Computed values

crystal; symmetry; system; theory; remark; result
1T-hafnium diselenide; P3̄m1; applied [112̄0]–[0001] shear of +1.5%; r²SCAN+rVV10; -; "total energy per atom referenced to zero strain 0.196 meV atom⁻¹; shear component of the stress tensor 0.176 GPa"
AgNaClBr; R3m; +1% equibiaxial strain in (0001); MACE-MPA-0 (machine-learned potential); -; "total energy per atom referenced to zero strain 0.569 meV atom⁻¹; average in-plane stress (σxx + σyy)/2 (tensile > 0) 0.365 GPa"
rutile (titania); -; uniaxially strained by -2% along [001]; PBE; -; "total energy per atom referenced to zero strain 5.210 meV atom⁻¹; uniaxial normal stress (compression negative) -7.870 GPa"
InBi₈LiTe₁₄; P2/m; uniaxially strained by -3% along [010]; GFN1-xTB (tight binding); -; "total energy per atom referenced to zero strain 2.457 meV atom⁻¹; uniaxial normal stress (compression negative) -0.943 GPa"
ordered Si₀.₁₂₅Ge₀.₈₇₅; P3m1; uniaxially strained by -4.5% along [0001]; r²SCAN; doubtful; total energy per atom referenced to zero strain 24.84 meV atom⁻¹
GeSi₂O₆; C2; +2% equibiaxial strain in (001); PBE; -; "total energy per atom referenced to zero strain 2.088 meV atom⁻¹; average in-plane stress (σxx + σyy)/2 (tensile > 0) 1.463 GPa"
PdSb2; C2/c; -3.6% biaxial strain in the (001) plane, other dimensions held; r²SCAN; -; "total energy per atom referenced to zero strain 38.68 meV atom⁻¹; average in-plane stress (σxx + σyy)/2 (tensile > 0) -7.166 GPa"
SnSi₅Ge₆; Pm; +1.6% uniaxial deformation along [100], cell otherwise fixed; PBE; -; "total energy per atom referenced to zero strain 2.345 meV atom⁻¹; uniaxial normal stress (compression negative) 2.135 GPa"
Al₂TlKF₈; Cmmm; +2% equibiaxial strain in (001); PET-OMat-S (machine-learned potential); -; "total energy per atom referenced to zero strain 3.463 meV atom⁻¹; average in-plane stress (σxx + σyy)/2 (tensile > 0) 1.870 GPa"
Sn₄Cu₃Au₄Pd; C2/m; -3.6% uniaxial deformation along [001], cell otherwise fixed; r²SCAN; doubtful; total energy per atom referenced to zero strain 12.35 meV atom⁻¹
scheelite-type zirconium germanate; -; +1.2% equibiaxial strain in (110); PBEsol; -; "total energy per atom referenced to zero strain 3.019 meV atom⁻¹; average in-plane stress (σxx + σyy)/2 (tensile > 0) 3.975 GPa"
VNb₄C₂N₃; Cm; -3% biaxial strain in (001), no Poisson relaxation; PET-OMat-S (machine-learned potential); -; "total energy per atom referenced to zero strain 42.82 meV atom⁻¹; average in-plane stress (σxx + σyy)/2 (tensile > 0) -22.80 GPa"
lanthanum pentaphosphide; P2₁/m; -0.75% equibiaxial strain in (001); PBEsol; doubtful: this method may have relaxed the cell to another structure than the given one; "total energy per atom referenced to zero strain 1.117 meV atom⁻¹; average in-plane stress (σxx + σyy)/2 (tensile > 0) -1.194 GPa"
ordered AlTe₀.₅Se₀.₂₅S₀.₂₅; P3m1; -3% equibiaxial strain in (0001); CHGNet 0.3.0+D3(BJ) (machine-learned potential); -; "total energy per atom referenced to zero strain 8.933 meV atom⁻¹; average in-plane stress (σxx + σyy)/2 (tensile > 0) -1.950 GPa"
Ti₃Te₄; C2/m; +0.5% equibiaxial strain in (001); PET-OMat-S (machine-learned potential); -; "total energy per atom referenced to zero strain 0.362 meV atom⁻¹; average in-plane stress (σxx + σyy)/2 (tensile > 0) 0.465 GPa"
ordered InP₀.₁₂₅As₀.₈₇₅; R3; uniaxially strained by +1.5% along [11̄00]; PET-OMat-S+D3(BJ) (machine-learned potential); -; "total energy per atom referenced to zero strain 1.121 meV atom⁻¹; uniaxial normal stress (compression negative) 0.959 GPa"
Zn4GeSiO8; I-4; +1% uniaxial strain along [110]; rigid-ion Morse (force field); -; "total energy per atom referenced to zero strain 0.345 meV atom⁻¹; uniaxial normal stress (compression negative) 0.952 GPa"
GeBiSbTe₄; -; freestanding sheet, in-plane strain: -1%, biaxial; PET-OMAD-S (machine-learned potential); -; "total energy per atom referenced to zero strain 1.159 meV atom⁻¹; mean in-plane 2D stress (positive = tensile) -0.848 N/m"
Pb₆S₅Se; C2/m; +3% equibiaxial strain in (001); PBEsol; -; "total energy per atom referenced to zero strain 13.38 meV atom⁻¹; average in-plane stress (σxx + σyy)/2 (tensile > 0) 2.650 GPa"
Ni₂HfSi₂; I4/mmm; +3% equibiaxial strain in (100); PET-MAD-S 1.6 (machine-learned potential); -; "total energy per atom referenced to zero strain 18.21 meV atom⁻¹; average in-plane stress (σxx + σyy)/2 (tensile > 0) 6.811 GPa"
scandium oxysulfide; P6₃/mmc; uniaxially strained by +1.5% along [11̄00]; PET-OMAD-S (machine-learned potential); -; "total energy per atom referenced to zero strain 1.480 meV atom⁻¹; uniaxial normal stress (compression negative) 2.385 GPa"
SrH₄O₃; Pmc2₁; +1.6% biaxial strain in (100), no Poisson relaxation; optB88-vdW; -; "total energy per atom referenced to zero strain 1.607 meV atom⁻¹; average in-plane stress (σxx + σyy)/2 (tensile > 0) 1.656 GPa"
Ni₂CoSi₆; Immm; -1.5% equibiaxial strain in (001); MACE-MPA-0 (machine-learned potential); -; "total energy per atom referenced to zero strain 5.680 meV atom⁻¹; average in-plane stress (σxx + σyy)/2 (tensile > 0) -4.730 GPa"
Cd₂MgPAs; P3m1; +3.6% uniaxial deformation along [112̄0], cell otherwise fixed; SCAN; -; "total energy per atom referenced to zero strain 7.264 meV atom⁻¹; uniaxial normal stress (compression negative) 3.338 GPa"
ordered Ga₀.₆₂₅Al₀.₃₇₅N; Cm; -1.2% equibiaxial strain in (001); MACE-MPA-0 (machine-learned potential); -; "total energy per atom referenced to zero strain 4.226 meV atom⁻¹; average in-plane stress (σxx + σyy)/2 (tensile > 0) -5.106 GPa"
ZrTi3O8; P2/m; -2% biaxial strain in the (010) plane; rigid-ion Morse (force field); -; "total energy per atom referenced to zero strain 12.54 meV atom⁻¹; average in-plane stress (σxx + σyy)/2 (tensile > 0) -9.361 GPa"
WO3; Cmcm; +2.4% biaxial strain in the (010) plane, other dimensions held; PET-OMAD-S (machine-learned potential); -; "total energy per atom referenced to zero strain 20.10 meV atom⁻¹; average in-plane stress (σxx + σyy)/2 (tensile > 0) 9.128 GPa"
Ba2SnTiO6; Amm2; +1.5% uniaxial strain along [001]; PET-OMAD-S (machine-learned potential); -; "total energy per atom referenced to zero strain 1.752 meV atom⁻¹; uniaxial normal stress (compression negative) 2.723 GPa"
PbSnSeTe; P4/mmm; uniaxially strained by +3% along [001]; LDA; -; "total energy per atom referenced to zero strain 10.42 meV atom⁻¹; uniaxial normal stress (compression negative) 3.627 GPa"
ordered CaCd₃Si₀.₅Ge₀.₅; P4mm; uniaxially strained by -0.8% along [001]; MACE-MPA-0 (machine-learned potential); -; "total energy per atom referenced to zero strain 0.225 meV atom⁻¹; uniaxial normal stress (compression negative) -0.363 GPa"
SrBi2O4; -; sheet, -0.75% biaxial strain in its plane; PET-OMAD-S (machine-learned potential); -; "total energy per atom referenced to zero strain 0.404 meV atom⁻¹; mean in-plane 2D stress (positive = tensile) -0.470 N/m"
tetragonal copper cadmium germanium selenide; -; +1.5% biaxial strain in (110), no Poisson relaxation; PET-OMAD-S (machine-learned potential); -; "total energy per atom referenced to zero strain 4.398 meV atom⁻¹; average in-plane stress (σxx + σyy)/2 (tensile > 0) 2.008 GPa"